Calculated properties

compound	symmetry	system	method	remark	result
Hf2KN3	#164	-	r2SCAN meta-GGA	-	total magnetic moment per atom 0.0 μB per atom
BiO(NO3) (bismuthyl nitrate)	#39	no spin	r2SCAN+rVV10	-	calculated smallest valence-to-conduction band separation at the same k-point 3.39 eV
Gd16MnSi7O40	P1	-	r2SCAN meta-GGA	the magnetic order is undecided	maximum on-site magnetic moment 6.88 μ_B; magnetization 0.24 T; energy of the lowest non-ferromagnetic order relative to the ferromagnetic state -2 meV per magnetic atom
Hf2PdS4	#12	-	r2SCAN meta-GGA	-	total magnetic moment per atom 0.0 μB per atom
Ba5B3O9Br	#4	-	r2SCAN+rVV10	-	ρ 4.98 g/cm^3; energy above the convex hull of competing phases 23 meV atom⁻¹; cohesive energy of the solid 6.20 eV per atom
Bi2NaKTe4	#166	-	r2SCAN+rVV10	-	ΔE_f -0.7 eV per atom
Al2BeCsSbTe3	#20	-	HSE06+D3	-	calculated smallest valence-to-conduction band separation at the same k-point 1.95 eV; calculated electronic band gap E_g with SOC included 1.70 eV; ρ 4.93 g/cm^3; energy above the convex hull of competing phases 61 meV atom⁻¹
Zr4Te8F	P3m1	-	r2SCAN meta-GGA	-	ΔE_f -1.1 eV per atom
NaBa2LaC4N8	#89	-	r2SCAN meta-GGA	-	G 30 GPa; tensile modulus 78 GPa
WSi2N4	P63/mmc	(0001) surface	r2SCAN+rVV10	-	electron affinity E_ea calculated with a semilocal XC functional 3.00 eV; ionisation energy I at the semilocal level 5.09 eV
CuY16Si11	#81	-	r2SCAN meta-GGA	-	bulk modulus K 71 GPa
Sc2IF5	#127	-	r2SCAN meta-GGA	-	total magnetic moment per atom 0.0 μB per atom